Calculated properties

The initial uptake of tetrakis(dimethylamido)hafnium after the inhibitor aniline (100 Pa; a full layer wherever it stays) on clean W(110) vs. SiOCH modelled as methylated a-SiO2 with 2.8 Si-CH3/nm² and 1.4 OH/nm² (precursor at 10 Pa) was studied in transition-state theory on r²SCAN+rVV10 (no better than guessing on published processes) (remark: this method missed its lab check on sticking probabilities; first steps on ideal surfaces, not a film's selectivity; one patch of a glass that a learned potential made; the slab may have a lower form; this approach missed its lab check on selectivity; uptake on SiOCH is rough; uptake on W(110) is rough), where its log10 of the relative uptake rate on W(110) versus SiOCH at 150 °C equals -3.9, its log10 of the relative uptake rate on W(110) versus SiOCH at 250 °C equals -5.2 and its log10 of the relative uptake rate on W(110) versus SiOCH at 350 °C equals -6.0.